First-principles data

We ran r²SCAN on Cs3F9K2Sc (P-3m1) and found that its first-neighbor distance r(Sc–F) is 2.02 Å, its first-neighbor distance r(K–F) is 2.51 Å and its first-neighbor distance r(Cs–F) is 3.26 Å. When GeScV (I4/mmm) is calculated with r²SCAN+SOC, the magnetic anisotropy energy density is 0.23 MJ/m³ and the magnetic anisotropy energy (MAE) is 0.075 meV per magnetic atom.